| Crystal | Case | Functional | Remark | Nuclear quadrupole coupling constant C_Q of ¹⁷O [MHz] |
|---|---|---|---|---|
| amorphous InGaZnO4 | O atom (bonded to 2 In and 1 Zn; to 2 In and 1 Ga without the defect; 1.48 Å from the defect) at interstitial H (charge +1; as a hydroxyl; nearest metals Ga at 2.3 Å, Zn at 2.6 Å, In at 2.8 Å, In at 2.9 Å and In at 3.0 Å) | LAK on r²SCAN geometries | such values missed their lab check; a learned potential made the glass; includes a lasting rearrangement of the glass | 3.90 |